dissociation of adsorbed HfH into adsorbed Hf and adsorbed H on Hf/N-terminated HfN(100)
functional: harmonic transition-state theory on RPBE//rev-vdW-DF2
remark: the program warned about an electronic state
log₁₀ of the forward rate constant k_f (s⁻¹) at 200 °C: 3.6
log₁₀ of the forward rate constant k_f (s⁻¹) at 300 °C: 5.3
log₁₀ of the forward rate constant k_f (s⁻¹) at 400 °C: 6.5
log10 k_b (s⁻¹ per site, unit coverages) at 300 °C: 10.0

SiC (F-43m), shear plane (111), shear direction [11-2], remaining stresses zero
functional: r2SCAN
τ_true(γ = 21%): 23.8 GPa
τ_true(γ = 24.5%): 26.1 GPa
τ_true(γ = 28%): 28.0 GPa
τ_true(γ = 31.5%): 29.7 GPa
τ_true(γ = 35%): 31.1 GPa
τ_true(γ = 38.5%): 32.2 GPa

pair of neutral N and Ag atoms in vacuum, lowest electronic state located, positive if the negative end points away from Ag
functional: scalar-relativistic r2SCAN
electric dipole moment at an internuclear distance of 0.15 Å: -0.47 D
electric dipole moment at an internuclear distance of 0.2 Å: -1.18 D
electric dipole moment at an internuclear distance of 0.25 Å: -1.04 D
electric dipole moment at an internuclear distance of 0.3 Å: 1.43 D
electric dipole moment at an internuclear distance of 0.35 Å: 1.06 D
electric dipole moment at an internuclear distance of 0.4 Å: 0.43 D

bare TiN(100) versus amorphous SiO2 with 4.1 OH per nm², initial uptake of WF6 after the inhibitor aniline (100 Pa; a layer with a one-molecule gap in each cell wherever it stays), at 10 Pa precursor
functional: transition-state theory on r2SCAN+rVV10 (no better than guessing on published processes)
remark: this method missed its lab check on sticking probabilities; first steps on ideal surfaces, not a film's selectivity; one patch of a glass that a learned potential made; the slab has a lower form; this approach missed its lab check on selectivity; uptake on TiN(100) is rough
log₁₀ of the uptake selectivity ratio, TiN(100) over SiO2, at 250 °C: 4.5
log₁₀ of the uptake selectivity ratio, TiN(100) over SiO2, at 400 °C: 3.9
log₁₀ of the uptake selectivity ratio, TiN(100) over SiO2, at 550 °C: 3.5

Mo (Im-3m), zinc on the molybdenum sublattice at the γ_us configuration for (112) slip by 1/2[11-1]
functional: r2SCAN
remark: not checked against measurements
ΔE_seg (site adjacent to the fault plane, nearest position, negative = segregation favored): -0.659 eV

perovskite PbTiO3, (001) film at +2% biaxial strain, space group Amm2, pseudocubic axes a ≤ b, single domain at 0 K and fixed strain
functional: PBEsol
remark: the same calculation in r2SCAN+rVV10 missed its lab check; the cell is polar, so this may be a frozen ferroelectric's response
smallest eigenvalue of the static dielectric tensor: 25.4
intermediate principal static dielectric constant: 121
static dielectric constant κ along the highest-permittivity principal axis: 338

a shorted capacitor of polar (Pca21) HfO2 (001) between W-ended WN(0001) electrodes, 8 cation planes thick, NiAs-type WN strained to fit the film, abrupt single-domain model, polarization counted from cubic fluorite
functional: HSE06 band edges on the r2SCAN+rVV10 line-up
remark: this method missed its lab check; the electrode is strained by up to 6.7%
Schottky barrier for electrons Φ_Bn (P away from the contact): 2.06 eV
electron barrier height for polarization directed toward the interface: 2.47 eV
p-type SBH (polarization away from the interface): 4.09 eV
hole injection barrier at the electrode to which the polarization points: 3.68 eV

substitutional Sn on the Ta site in amorphous Ru37Ta37N26, averaged over sites
functional: r2SCAN
remark: not checked against measurements; a learned potential made the glass; only 1 site gave a value; sites were chosen for an easy hop of the host's atom
barrier to jump into a neighbouring Ta vacancy: 0.89 eV